HfO2(001) (monoclinic, clean surface), surface Hf atom (bonded to 6 O, and to S of the adsorbate; 1.0 Å below the adsorbate-free surface's top heavy atom) beside reacted EtSH (split into C2H5S (on Hf) and H (on O)), coverage 0.95 per nm² by r2SCAN ΔSCF on r2SCAN+rVV10 geometries (remark: its lab check passed, but had no case like this; the surface is metastable, as it has a lower form; its calibration, in a metal, may not carry over; other products may be lower; less sure for a transition metal in a compound) → Hf 4f7/2 BE (vs. E_vac of the adsorbate-free surface, one-point calibration to experiment) 22.26 eV